When GB diffusion of Re in the Σ5 (310)[001] symmetric tilt GB of fcc Ir is calculated with r²SCAN (remark: this method missed its lab check; not relaxed in its magnetic state), the energy of the segregated solute minus that at its most stable site in bulk Ir is -0.26 eV. We ran DD-r²SCAN on a C atom occupying an O lattice site adjacent to a Hf atom occupying a Si lattice site in low quartz (silicon dioxide) (energetically preferred configuration in each charge state) (remark: depends on the cell's size; the supercell may bias an open shell's anisotropy; not checked against measurements) and found that its lowest principal value of the elastic dipole tensor for q = +1, E$_F$ = E$_{VBM}$ (positive = expansive) is -16.0 eV, its intermediate principal double-force moment of the defect (elastic dipole, positive = expansive), charge +1, Fermi level at the top of the valence band is 5.0 eV and its most positive principal value of the elastic dipole tensor for charge state +1, Fermi level pinned at the VBM (positive for an expansive defect) is 19.1 eV.